At the r2SCAN meta-GGA level, GaSbNP (P3m1, No. 156) shows a lowest zone-center optical phonon frequency (negative if imaginary) of 36.30 cm^-1.
According to PET-MAD-S 1.6 (machine-learned potential), NbV<sub>2</sub>MoB<sub>4</sub> (Amm2, No. 38) has a lowest zone-center optical phonon frequency (negative if imaginary) of 203.4 cm^-1.